First-principles data

[DFT-PBEsol] CoPt2Ni(11-20) (space group R-3m, #166), thickness t = 12.0 Å: surface energy = 2.4 J/m²